First-principles data

| Formula | Symmetry | System | Theory | Remark | A(⁹¹Zr) principal value (smallest in magnitude) [MHz] | ⁹¹Zr principal hyperfine coupling constant of intermediate magnitude [MHz] | ⁹¹Zr hyperfine interaction tensor eigenvalue of greatest magnitude [MHz] |
|---|---|---|---|---|---|---|---|
| HZO | Pc, #7 | C(O) defect, polar orthorhombic phase, Hf and Zr in alternate (001) planes, charge +3, spin 1/2, on the O site with 2 Hf and 2 Zr at a mean 2.19 Å, about C1 symmetry, nucleus: Zr with 6 O at 2.06 to 2.19 Å and 1 C at 2.32 Å, 2.32 Å from the atom with the most spin | HSE06 | the isotropic part is numerically unsure by about 3 MHz; the isotropic part lacks core polarization | -0.32 | 5.64 | -14.8 |
| monoclinic zirconium dioxide | - | C(i) defect, charge +1, spin 1/2, about C1 symmetry, nucleus: Zr with 7 O at 2.04 to 2.26 Å, 3.02 Å from the atom with the most spin | HSE06 | this charge is never the stable one; the isotropic part is numerically unsure by about 3 MHz; the isotropic part lacks core polarization | -17.0 | -17.7 | -24.9 |